Within DFT (LDA), the Ga4AlPSb4(11-20) surface in #160 (4.2 Å thin film) is found to have an ionization energy of 5.20 eV.